Computed values

compound, space group, system, theory, remark, result
tetragonal Cr2HfN8Ti5, I4/mmm, -, vdW-DF2, not the ground state, density of states within about 0.4 eV of the Fermi level 0.441 states/eV per atom; spin polarisation near the Fermi level 0.63 %; largest spin moment on one atom 2.435 μB
Zr3CN, R3c, "F substituting for C, 1 in 6", r2SCAN, -, density of states within about 0.4 eV of the Fermi level 0.533 states/eV per atom
monoclinic AlAsIn2N2, Pm, "Se_N (site 1 of 4), 25% Se", PBE+D3(BJ), -, density of states within about 0.4 eV of the Fermi level 0.192 states/eV per atom
orthorhombic Ni3Pt, Cmmm, "Cu_Ni (next to 8 Ni and 4 Pt), 8.33% Cu", PBEsol, -, density of states within about 0.4 eV of the Fermi level 1.444 states/eV per atom; spin polarisation near the Fermi level -50.95 %; largest spin moment on one atom 0.756 μB
tetragonal Ga2Hf, I41/amd, -, PBEsol, -, density of states within about 0.4 eV of the Fermi level 0.309 states/eV per atom
orthorhombic HfSi4Ti, Amm2, "Ga_Si (site 3 of 4), 12.5% Ga", optB88-vdW, -, density of states within about 0.4 eV of the Fermi level 0.258 states/eV per atom
stannite Cu2MnS4Sn, I-42m, "Mg_Cu, 25% Mg", PW91, -, density of states within about 0.4 eV of the Fermi level 0.202 states/eV per atom; spin polarisation near the Fermi level -30.67 %; net spin moment of the cell 9.061 μB; largest spin moment on one atom 4.153 μB
trigonal Au2CuSn3, P-3m1, "Ag_Au (next to 2 Cu and 6 Sn), 25% Ag", PBEsol, -, density of states within about 0.4 eV of the Fermi level 0.348 states/eV per atom
monoclinic AsNb2P3Ta2, C2, "Hf_Nb (site 1 of 2), 12.5% Hf", optB86b-vdW, -, density of states within about 0.4 eV of the Fermi level 0.257 states/eV per atom
monoclinic IrSi2Ti, P21/m, -, WC, -, density of states within about 0.4 eV of the Fermi level 0.550 states/eV per atom
Ag6SnSb, Pmm2, "Al substituting for Sn, 1 in 4", PBE, -, density of states within about 0.4 eV of the Fermi level 0.280 states/eV per atom
orthorhombic CoGe2Ni, Pmn21, -, BLYP, -, density of states within about 0.4 eV of the Fermi level 0.445 states/eV per atom
rutile-type IrO2, -, "Ga_Ir, 1 in 8", r2SCAN+rVV10, -, density of states within about 0.4 eV of the Fermi level 0.451 states/eV per atom
hexagonal MoS2Se2Ta, P-6m2, "Sb_Mo, under -3% of biaxial strain in the (0001) plane (on the ordered crystal's own axes), 1 in 4", r2SCAN+rVV10, doubtful, density of states within about 0.4 eV of the Fermi level 0.547 states/eV per atom
tetragonal Ge3IrLa, I4mm, -, r2SCAN, -, density of states within about 0.4 eV of the Fermi level 0.296 states/eV per atom
trigonal Al2Ge2Y, P-3m1, "Bi_Ge, 1 in 12", revTPSS, -, density of states within about 0.4 eV of the Fermi level 0.322 states/eV per atom
orthorhombic SiTi, Cmmm, "neutral V_Ti, 32-atom cell", LDA, -, density of states within about 0.4 eV of the Fermi level 0.671 states/eV per atom
orthorhombic AlRe3, Cmcm, -, PBEsol, -, density of states within about 0.4 eV of the Fermi level 0.643 states/eV per atom
orthorhombic Pt3Sc2Si2, Pbam, "neutral Pt_Si, 28-atom cell", PBE, -, density of states within about 0.4 eV of the Fermi level 0.367 states/eV per atom
Hf2NbTaTiC5, Imm2, -, SCAN, -, density of states within about 0.4 eV of the Fermi level 0.244 states/eV per atom
beta-Sn, -, "Al_Sn, 3.12% Al", PBEsol, -, density of states within about 0.4 eV of the Fermi level 0.491 states/eV per atom
rhombohedral AsRh4Sb, R-3m, -, PBEsol, -, density of states within about 0.4 eV of the Fermi level 0.414 states/eV per atom
TaNbC2, Pmma, "neutral C vacancy (next to 4 Nb and 2 Ta), 32-atom cell", r2SCAN, -, density of states within about 0.4 eV of the Fermi level 0.372 states/eV per atom
rhombohedral Al2NP, R-3m, "neutral O_i, 28-atom cell", r2SCAN, -, density of states within about 0.4 eV of the Fermi level 0.100 states/eV per atom
Au, Fm-3m, -, PW91, doubtful, density of states within about 0.4 eV of the Fermi level 0.258 states/eV per atom
orthorhombic Co9NbTi2, Cmmm, -, r2SCAN, -, density of states within about 0.4 eV of the Fermi level 1.073 states/eV per atom
TaWSe4, -, sheet, PBE, -, density of states within about 0.4 eV of the Fermi level 0.484 states/eV per atom
tetragonal Au4KSn2, I4/mcm, "neutral V_Sn, 28-atom cell", PBE, -, density of states within about 0.4 eV of the Fermi level 0.340 states/eV per atom
TiSnS2Te2, P3m1, "neutral Te vacancy (next to 3 Sn), 24-atom cell", r2SCAN+D3(BJ), doubtful, density of states within about 0.4 eV of the Fermi level 0.406 states/eV per atom
monoclinic Ge2SiSn, Pm, -, r2SCAN, -, density of states within about 0.4 eV of the Fermi level 0.043 states/eV per atom
orthorhombic As4HfZr, Pmn21, -, LDA, -, density of states within about 0.4 eV of the Fermi level 0.171 states/eV per atom
rhombohedral S2Ta, R-3m, "neutral V_S (site 1 of 2), 24-atom cell", vdW-DF-C09, -, density of states within about 0.4 eV of the Fermi level 0.454 states/eV per atom